monoclinic Li2InAlTe4 (001) surface (C2) | r2SCAN+rVV10 | surface energy: 0.46 J/m2